According to HSE06 at r2SCAN's lattice, C_O in monoclinic ZrO2 (space group P2_1/c, No. 14) (charge state -2, 4-fold coordinated O site, C1 symmetry) has a mean separation of the defect's carbon atom from 4 neighbouring zirconium atoms of 2.135 angstrom.
According to rev-vdW-DF2//r2SCAN+rVV10, the reaction SiH4(g) → SiH3* + H* (dissociative adsorption) at the two atoms of one dimer (bare Si and bare Si) on clean Si(001)-(2×1) with a single substitutional Ga in the top layer, at the nearest equivalent site not directly bonded to the reaction site (2.36 nm² supercell) (remark: r2SCAN+rVV10 missed its lab check on barriers) has an activation energy from the adsorbed state of 0.40 eV, an E_TS − E(separated reactants) of 0.01 eV, a reverse reaction barrier of 2.06 eV and an overall energy barrier (largest rise from any state to a later one) of 0.40 eV.
According to TASK on r2SCAN+rVV10 geometries, a shorted capacitor of polar (Pca21) Hf0.5Zr0.5O2 (111) between Ru(0001) electrodes (6 cation planes thick, ordered alloy, hcp Ru strained to fit the film, abrupt single-domain model, polarization counted from cubic fluorite, with 1/2 O added for each outermost cation at its top interface, at the top electrode) (remark: the same calculation in r2SCAN+rVV10 missed its lab check; includes any change in the interface's bonding) has a change in the interfacial barrier E_C − E_F on ferroelectric switching (P away from minus toward the electrode) of -0.11 eV.
According to HSE, Al_Ge in quartz-type GeO2 (remark: not checked against measurements) has a luminescence band width at room temperature for capture of an electron by the defect with charge 0 of 0.75 eV.
According to scalar-relativistic ωB97M-V, an isolated neutral H–Cr atom pair (lowest electronic state found, relative to the separated-atom limit) (remark: not checked against measurements) has an interaction energy at a separation of 0.05 Å of 4864.9 eV, an interaction energy at a separation of 0.07 Å of 3093.1 eV, an interaction energy at a separation of 0.1 Å of 1840.0 eV, an interaction energy at a separation of 0.125 Å of 1303.1 eV, an interaction energy at a separation of 0.15 Å of 971.9 eV and an interaction energy at a separation of 0.2 Å of 594.0 eV.
According to PBEsol on rescaled r2SCAN geometries (VASP), zirconium replacing silicon at the intrinsic stacking fault on the (111) plane in cubic Si (space group Fd-3m, No. 227) (q = 0, with respect to the same defect in the bulk) (remark: not checked against measurements; a lower structure may be missing) has a site energy ΔE in a hexagonal (ABA) stacking environment, 0.4 Å from the central plane of the planar defect of -0.554 eV, a site energy ΔE in a hexagonal (ABA) stacking environment, 2.8 Å from the central plane of the planar defect of 0.286 eV and a relative energy of the site with local cubic stacking at a distance of 3.6 Å from the middle of the fault of -0.555 eV.
At the r²SCAN level, an O atom (bonded to 1 In, 1 Ga and 2 Zn; to 1 In, 1 Ga and 1 Zn without the defect; 3.16 Å from the defect) at interstitial H (charge -1; as a hydroxyl; nearest metals Ga at 2.4 Å, Ga at 2.4 Å, Zn at 2.5 Å, In at 3.1 Å and In at 3.2 Å) in a-InGaZnO4 model prepared by cooling at 3 K/ps (remark: not checked against measurements; a learned potential made the glass; metals trap two of the electrons, and in HSE06 such forms are almost never as stable as charge +1; includes a lasting rearrangement of the glass; without the cell's charged background, about 0.2 eV higher per unit of positive charge; with the core hole its sign may differ) shows an O 1s XPS binding energy shift (initial-state approximation) referenced to the mean of all O sites in the defect-free film of 0.31 eV and an O 1s binding energy shift in the initial-state approximation, relative to the same atom without the defect of 0.04 eV.
According to r²SCAN, H_i in 4H-SiC has a net atomic charge of H from Bader analysis, defect charge state +1 of 0.16 e and a net atomic charge of H from Bader analysis, defect charge state -1 of -0.74 e.
At the GGA-PBEsol level, Hf0.5Zr0.5O2:Er (Pca2₁, 6.25% cation-site substitution, 1.56% of O sites vacant for charge balance) ((001) film with ε_xx = ε_yy = 0% in the film plane, one quasirandom Hf15Zr15Er2O63 supercell, monodomain, index 1 for the long axis, index 3 for the polarization direction relative to fluorite) (remark: not checked against measurements) shows a stress-form piezoelectric constant (e33) of -1.30 C/m², a stress-form piezoelectric constant (e31) of -1.22 C/m², a stress-form piezoelectric constant (e32) of -1.46 C/m², a stress-form piezoelectric constant (e15) of -0.18 C/m² and a stress-form piezoelectric constant (e24) of 0.69 C/m².
At the rev-vdW-DF2 level, the H-transfer step from adsorbed CHC(CH)O to the Ru(10-15) surface, CHC(CH)O* → CHC(C)O* + H* (remark: not checked against measurements) shows a ΔE_rxn (species adsorbed separately) of -0.29 eV.
At the transition-state theory on rev-vdW-DF2//r2SCAN+rVV10 level, the reaction O-H* + O-Hf(NEtMe)3* → (O)2Hf(NEtMe)2* + HNEtMe (later ligand exchange; following O-H* + Hf(NEtMe)4 → O-Hf(NEtMe)3* + HNEtMe; the grafted Hf is bonded to two O and one OH of the surface) on amorphous HfO2 with an areal OH density of 6.7 groups/nm² (1.19 nm² supercell) (remark: r2SCAN+rVV10 missed its lab check on barriers; one patch of a glass that a learned potential made; the products lie above the transition state) shows a log10 of the rate coefficient in s⁻¹ for crossing the barrier from the path's starting point at 100 °C of 10.8, a log10 of the rate coefficient in s⁻¹ for crossing the barrier from the path's starting point at 200 °C of 11.1, a log10 of the rate coefficient in s⁻¹ for crossing the barrier from the path's starting point at 300 °C of 11.3 and a log10 of the rate coefficient in s⁻¹ for crossing the barrier from the path's starting point at 400 °C of 11.4.
According to optB88-vdW//PBE0-D3(BJ), the gas-phase reaction Mo2F10 → 2 MoF5 (remark: not checked against measurements; a ground state's spin is unsure) has an enthalpy of dissociation at 298 K of 104.9 kJ mol⁻¹.
According to HISS, S_N in beta-Si3N4 (at the N site with 3 Si neighbors (average distance 1.73 Å), spin moment 0 μB in the +1 charge state and 1 μB in the 0 charge state) (remark: one charge is never the lowest (negative U); such values missed their lab check) has a vertical defect-to-conduction-band transition energy, initial charge 0 of 4.71 eV and an E_em^vert (h⁺ capture, initial q = 0) of 1.92 eV.
According to r2SCAN+rVV10, the reaction Si-O + H2 → Si-H + H-O of one molecule with one Si-O bond in non-crystalline Si2N2O (a single typical 1.64 Å bond between the attacked Si (bound to 1 O, 3 N) and the leaving O (bound to 2 Si, bond angle 157°)) (remark: not checked against measurements; a learned potential made the glass) has an energy of the pre-reaction complex relative to the gas-phase molecule and the bare glass of 0.06 eV.
According to HSE06 ΔSCF on r2SCAN+rVV10 geometries, an O atom (in Cl2HHfO2; bonded to O and Hf; accepting an H bond from O) of the adsorbed product of the step O-HfCl3* + H2O2 → O-HfCl2(OOH)* + HCl (earlier: HfCl4 binds at O-H and loses Cl as HCl) on α-cristobalite SiO2(101) surface with 4.9 single silanol groups per nm² (at a coverage of 0.61/nm²) (remark: not checked against measurements; the product may have lower forms; less sure, as electrons probably drifted into a level that the hole pulls down) has an O 1s core-level shift with respect to O bound to H and another O in gaseous H2O2 of -1.62 eV.
According to RPBE ΔSCF on r2SCAN+rVV10 geometries, a surface Ti atom (bonded to 8 Si, and to Cl of the adsorbate; level with the adsorbate-free surface's top heavy atom; one of 3 alike) beside reacted SiCl4 (split into Cl3Si (on Si and Ti) and Cl (on Ti)) on clean C54-TiSi2(001) slab (at a coverage of 0.64/nm²) (remark: its lab check passed, but had no case like this; the thin slab distorts; the surface is metastable, as it has a lower form; other products may be lower) has a Ti 2p3/2 relative binding energy (substrate line set to zero) of 0.48 eV.
According to r2SCAN+rVV10, the reaction Mo(PhEt)2 → C16H19Mo* + H* (by C-H scission; Mo(PhEt)2 = bis(ethylbenzene)molybdenum) at a full inhibitor layer of (dimethylamino)trimethylsilane (bound by SiMe3(NMe2) → SiC5H14N* + ½ H2; 2.0 per nm²) on bare W(110) (1.48 nm² cell) (remark: not checked against measurements; a structure isn't fully relaxed; other bonds change too; the inhibitors move aside, over an unknown barrier) has a reaction energy with the products still adsorbed, referenced to the separated reactants of -0.21 eV.
According to HSE, the Σ13 (320)[001] symmetric tilt grain boundary in diamond-cubic Ge (remark: from thin grains and few k-points, so it can be tenths of an eV off) has a calculated band gap of 0.46 eV, a highest occupied eigenvalue relative to the bulk VBM of -0.01 eV and a lowest unoccupied state energy referenced to the bulk conduction-band minimum of -0.26 eV.
According to ωB97M-V//ωB97X-D3(BJ), gaseous PtCl2⁺ (cation of: platinum dichloride) has a ground-state 2S + 1 value of 4.
According to HSE, Va_Hf in hafnon (HfSiO4) (charge -1, spin 1/2, about C1 symmetry, nucleus: Si with 4 O at 1.61 to 1.69 Å, 1.69 Å from the atom with the most spin) (remark: this charge is never the stable one; the isotropic part lacks core polarization) has a smallest-magnitude principal value of the ²⁹Si hyperfine tensor of 30.8 MHz, a ²⁹Si A-tensor principal component of second-largest magnitude of 33.5 MHz and a largest-magnitude principal value of the ²⁹Si hyperfine tensor of 34.3 MHz.
According to HSE06 ΔSCF on r2SCAN geometries, an O atom (neighbours Ga at 1.83 Å (which has 4 O), Zn at 1.99 Å (4 O), In at 2.18 Å (6 O)) in amorphous 2:2:1 indium-gallium-zinc oxide (defect-free, melt-quenched sample 8) (remark: not checked against measurements; a learned potential made the glass) has an O 1s chemical shift in binding energy, referenced to the average of all O sites in the defect-free film of -0.72 eV.
At the LAK on r2SCAN geometries level, an O atom (bonded to 2 In and 1 Ga; 3.39 Å from the defect) at an O vacancy (charge 0; the missing O was bonded to 1 In and 2 Ga; nearest metals Ga at 1.5 Å, In at 1.7 Å, Ga at 2.9 Å, In at 3.0 Å and Zn at 3.2 Å) in amorphous 4:2:3 indium-gallium-zinc oxide (remark: such values missed their lab check; a learned potential made the glass) shows a ¹⁷O QCC (C_Q) of 4.13 MHz.
At the r²SCAN level, N on O's site in a stack of amorphous Al2O3 between TiN(001) electrodes (8.1 Å from the electrode's outer plane at interface 1, in the amorphous Al2O3, at a site bonded to 3 Al, 8.6×10¹³ per cm²) (remark: one site in one model; includes a wider rearrangement of the stack; not checked against measurements) shows a defect formation energy, E_F set by the metal electrode, μ from the total energies of the N2 and O2 molecules of 2.43 eV.
According to GGA-PBEsol, the hcp Ru(0001) / 3 atomic planes of N-terminated rock-salt TiN(111) / CsCl-type RuAl(110) junction (stack listed bottom to top, 12:10:6 surface unit cells, maximum strain 3.8%, twist between close-packed rows of successive crystals 27° then 21°) (remark: the same calculation in r2SCAN missed its lab check; an idealized interface) has an adhesion work at the interface of the bottom Ru with TiN of 4.23 J/m² and a W_ad between TiN and the overlying RuAl of 3.74 J/m².
At the a collision-limit estimate on ωB97M-V//PBE0-D3(BJ) level, the gas-phase reaction Zn(OiPr)2 → Zn(OiPr) + OiPr (remark: not checked against measurements) shows a log10 of the upper limit to the high-pressure-limit rate constant (s⁻¹) at 200 °C of -19.6, a log10 of the upper limit to the high-pressure-limit rate constant (s⁻¹) at 300 °C of -12.7 and a log10 of the upper limit to the high-pressure-limit rate constant (s⁻¹) at 400 °C of -7.8.
At the r2SCAN + spin-orbit coupling + Boltzmann transport with a constant mean free path level, monoclinic Ni4Au2Si7 (space group C2/m, No. 12) (crystal structure from r²SCAN, cell edges b, c, a in order of increasing length) (remark: not checked against measurements) shows a transverse ordinary magnetoresistance Δρ/ρ_0 (three-axis mean, B × mean free path = 100 T·nm) of 1.5 %, a transverse ordinary magnetoresistance Δρ/ρ_0 (three-axis mean, B × mean free path = 1000 T·nm) of 40 %, a longitudinal Lorentz-force magnetoresistance Δρ/ρ_0 (three-axis mean, B × mean free path = 100 T nm) of 0.76 % and a longitudinal Lorentz-force magnetoresistance Δρ/ρ_0 (three-axis mean, B × mean free path = 1000 T nm) of 18 %.
According to LDA on PBEsol geometries, a random distribution of calcium vacancies in cubic Al2Ca (space group Fd-3m, No. 227) (concentration 18% on the calcium sublattice, 5.9 per 100 sites overall) has a N(E_F) of 0.59 states/(eV atom).
According to PBEsol + Boltzmann transport with a constant mean free path, orthorhombic YRh3Si2 (space group Imma, No. 74) (r2SCAN-relaxed structure, c < a < b) (remark: the same calculation in r2SCAN missed its lab check; a component's sign depends on the scattering that is assumed; so anisotropic that a polycrystal's value can lie far from the mean) has an ordinary Hall coefficient R_0 at 295 K in a weak field parallel to a (negative for electron-like carriers) of -3.02 ×10⁻¹⁰ m³/C, an ordinary Hall coefficient R_0 at 295 K in a weak field parallel to b (negative for electron-like carriers) of 23.1 ×10⁻¹⁰ m³/C, a low-field ordinary Hall coefficient R_H at 295 K for B ∥ c of 26.8 ×10⁻¹⁰ m³/C and a direction-averaged ordinary low-field Hall coefficient R_H at 295 K (negative for electrons) of 15.6 ×10⁻¹⁰ m³/C.
At the HSE level, oxygen vacancy near the a-HfO2/a-In3GaZn2O8 interface (3.3 Å from interface 1 in a-HfO2, coordinated by 4 Hf, E_F at the a-In3GaZn2O8 VBM, chemical potential referenced to O2 molecules) (remark: one site in one model; a nearby site is lower; a lower state of another sort isn't counted; includes a wider rearrangement of the stack; not converged with the cell's size; a lower structure may be missing; not checked against measurements) shows a formation energy of the +2 charge state of -1.25 eV.
At the r2SCAN with semicore states level, an O atom (bonded to 1 Ga and 2 Zn at 1.86 to 1.98 Å) in amorphous 1:1:4 indium-gallium-zinc oxide (defect-free, melt-quenched sample 1) (remark: such values missed their lab check; a learned potential made the glass) shows a ¹⁷O QCC (C_Q) of 5.22 MHz.
According to r2SCAN+rVV10, a surface Mo atom (bonded to H and 10 Mo, and to C of the adsorbate; level with the adsorbate-free surface's top heavy atom; one of 2 alike) beside reacted EtI (split into C2H5 (on Mo) and I (on Mo)) on clean Mo(110) surface (at a coverage of 0.89/nm²) (remark: other products may be lower) has an internuclear distance of the molybdenum-hydrogen bond of 2.15 angstrom, a shortest Mo–Mo bond length of 2.65 angstrom, a largest bond length d(Mo–Mo) of 3.16 angstrom and a bond length between surface Mo and adsorbate C of 2.33 angstrom.
According to PBEsol ΔSCF on HSE06 geometries, an N atom (bonded to 3 Si at 1.73 to 1.80 Å; 1.8 Å from the defect's centre; 1.7 Å into the amorphous Si3N4 from the interface at the N face (000-1) of Al0.25Ga0.75N) at a Si dangling bond (backed by three N) (charge +1; 0.6 Å into the amorphous Si3N4 from the interface at the N face (000-1) of Al0.25Ga0.75N) in a stack of Al0.25Ga0.75N with Si3N4 films on its polar faces (remark: atoms' shifts narrowly missed their lab check; one small model of the interface) has a N 1s core-level shift (CLS) referenced to the same atom in the defect-free cell of 0.57 eV, a N 1s core-level shift in the initial-state approximation, with respect to the same atom in the absence of the defect of 0.57 eV and a final-state (screening) contribution to the N 1s binding energy shift relative to the same atom in the defect-free structure of 0.00 eV.